1. BiScY₃Te₃ (Amm2): DFT-PBEsol longitudinal sound velocity vl (polycrystalline) 3.968 km s⁻¹, vt (polycrystal) 2.102 km s⁻¹, Debye temperature (elastic) 231.1 K
2. Al₃ZnEu (F222): DFT-r2SCAN longitudinal sound velocity vl (polycrystalline) 5.015 km s⁻¹, vt (polycrystal) 3.041 km s⁻¹, Debye temperature (elastic) 366.4 K
3. Rh₃LiNa₂S₆ (R3̄): SOGGA longitudinal sound velocity vl (polycrystalline) 5.247 km s⁻¹, vt (polycrystal) 2.873 km s⁻¹, Debye temperature (elastic) 372.8 K
4. VKCl₆ (F4̄3m): PET-OMat-S (machine-learned potential) longitudinal sound velocity vl (polycrystalline) 2.391 km s⁻¹, vt (polycrystal) 1.289 km s⁻¹, Debye temperature (elastic) 136.6 K
5. GaAl₃In₆P₁₀ (C2): SevenNet-0 (machine-learned potential) longitudinal sound velocity vl (polycrystalline) 5.113 km s⁻¹, vt (polycrystal) 2.706 km s⁻¹, Debye temperature (elastic) 312.4 K
6. GaNi₈Pt₂ (C2/m): DFT-PBEsol longitudinal sound velocity vl (polycrystalline) 5.322 km s⁻¹, vt (polycrystal) 2.679 km s⁻¹, Debye temperature (elastic) 396.1 K
7. Ni₅Pd₂Co₂ (C2/m): DFT-r2SCAN longitudinal sound velocity vl (polycrystalline) 5.599 km s⁻¹, vt (polycrystal) 2.838 km s⁻¹, Debye temperature (elastic) 417.4 K
8. PbSiO3 (Pm-3m): vdW-DF3-opt2 longitudinal sound velocity vl (polycrystalline) 6.462 km s⁻¹, vt (polycrystal) 3.726 km s⁻¹, Debye temperature (elastic) 565.3 K
9. ordered Hf₁.₂₅Zr₀.₇₅N (Cm): DFT-PBEsol longitudinal sound velocity vl (polycrystalline) 4.999 km s⁻¹, vt (polycrystal) 2.619 km s⁻¹, Debye temperature (elastic) 349.8 K
10. GaInFe₄Y₄ (C2/m): DFT-HSE06 longitudinal sound velocity vl (polycrystalline) 4.596 km s⁻¹, vt (polycrystal) 2.392 km s⁻¹, Debye temperature (elastic) 293.9 K
11. ordered LuSe₀.₂₅S₀.₇₅ (Pm3̄m): DFT-PBEsol longitudinal sound velocity vl (polycrystalline) 4.199 km s⁻¹, vt (polycrystal) 2.147 km s⁻¹, Debye temperature (elastic) 266.6 K
12. IrSrSi (P2₁3): PET-MAD-S 1.6 (machine-learned potential) longitudinal sound velocity vl (polycrystalline) 4.269 km s⁻¹, vt (polycrystal) 1.983 km s⁻¹, Debye temperature (elastic) 235.2 K
13. Ni₃AlRh₄Mo₈ (I4/mmm): DFT-PBEsol longitudinal sound velocity vl (polycrystalline) 6.285 km s⁻¹, vt (polycrystal) 3.271 km s⁻¹, Debye temperature (elastic) 454.4 K
14. PtCoMnV (P1̄): DFT-r2SCAN (remark: doubtful) longitudinal sound velocity vl (polycrystalline) 5.072 km s⁻¹, vt (polycrystal) 2.899 km s⁻¹, Debye temperature (elastic) 404.2 K
15. Cd₂SiGeP₃As (P1): DFT-PBEsol longitudinal sound velocity vl (polycrystalline) 5.151 km s⁻¹, vt (polycrystal) 2.804 km s⁻¹, Debye temperature (elastic) 331.3 K
16. Pd₁₂W (Im3̄): PET-MAD-S 1.6 (machine-learned potential) longitudinal sound velocity vl (polycrystalline) 4.551 km s⁻¹, vt (polycrystal) 2.229 km s⁻¹, Debye temperature (elastic) 298.2 K
17. GaRuCrV (F4̄3m): PET-OMat-S (machine-learned potential) longitudinal sound velocity vl (polycrystalline) 5.810 km s⁻¹, vt (polycrystal) 3.149 km s⁻¹, Debye temperature (elastic) 438.9 K
18. CuPd₆Fe₂ (Fmmm): DFT-r2SCAN longitudinal sound velocity vl (polycrystalline) 4.859 km s⁻¹, vt (polycrystal) 2.296 km s⁻¹, Debye temperature (elastic) 318.3 K
19. Sr₂BaTe₂S (C2/c): HSE12s longitudinal sound velocity vl (polycrystalline) 3.830 km s⁻¹, vt (polycrystal) 2.232 km s⁻¹, Debye temperature (elastic) 223.0 K
20. PdCs₂H₆ (Fm3̄m): DFT-PBEsol longitudinal sound velocity vl (polycrystalline) 2.411 km s⁻¹, vt (polycrystal) 1.241 km s⁻¹, Debye temperature (elastic) 154.1 K
21. Zn₄RhY (F4̄3m): PET-OMat-S (machine-learned potential) longitudinal sound velocity vl (polycrystalline) 4.692 km s⁻¹, vt (polycrystal) 2.518 km s⁻¹, Debye temperature (elastic) 332.6 K
22. Co₂WNbTi₂ (I4/mmm): DFT-PBEsol longitudinal sound velocity vl (polycrystalline) 5.382 km s⁻¹, vt (polycrystal) 2.376 km s⁻¹, Debye temperature (elastic) 330.8 K
23. Pd6Pt2In (Immm): DFT-PBEsol longitudinal sound velocity vl (polycrystalline) 4.556 km s⁻¹, vt (polycrystal) 2.102 km s⁻¹, Debye temperature (elastic) 285.5 K
24. Ni₄PdCoPt₂Si₄ (I4mm): DFT-PBEsol longitudinal sound velocity vl (polycrystalline) 5.602 km s⁻¹, vt (polycrystal) 2.656 km s⁻¹, Debye temperature (elastic) 387.3 K